Simulation summary

According to DFT (PBEsol), Ti3Ni2Al (space group P4/mmm) has a formation energy from the elements of -0.38 eV/atom.
At the HSE06 hybrid DFT level, SnSi4O9 (space group C2) shows a cell volume per atom of 11.2 Å³ per atom.
According to PBEsol+DMFT, Cr3Au5 (space group Cmmm) (+1.5% biaxial strain in the (001) plane) (remark: not the ground state) has a highest long-lived on-site d-electron moment in the paramagnetic (PM) phase of 4.447 μ_B and a largest unscreened (instantaneous) d-shell local moment of 4.515 μ_B.
According to evGW0@r2SCAN, Al8Sb7As (space group Fmm2) has a theoretical direct band gap of 1.823 eV.